Q: What does DFT-HSE06 give for a pair made of hafnium-site niobium and oxygen-site sulfur (Nb_Hf–S_O) in monoclinic HfO2 in P2_1/c (remark: a level of Nb_Hf–S_O may be missing)?
A: The total magnetisation (charge state +5) is 0 Bohr magnetons, the total magnetisation (charge state +3) is 0 Bohr magnetons, the total magnetisation (charge state +1) is 0 Bohr magnetons, the total magnetisation (charge state 0) is 1 Bohr magnetons and the total magnetisation (charge state -1) is 2 Bohr magnetons.